DFT results

TiSi2O6 in non-crystalline form, reaction Ti-O + NH3 → Ti-NH2 + H-O of one molecule with one Ti-O bond, one 1.79 Å bond taken as typical, in a 120° Ti–O–Ti linkage with 5 O on the attacked Ti and 2 Ti on the leaving-group O, once the product has formed by r²SCAN+rVV10 (remark: a learned potential made the glass; other bonds change too; the attacked bond doesn't fully break) => r(Ti_attacked–O_leaving) 2.07 Å, d(Ti–N) between the attacked atom and the N from the molecule 2.04 Å, separation between the incoming molecule's N and the transferred H 3.24 Å, internuclear distance r from the migrating H to the leaving-group O 0.97 Å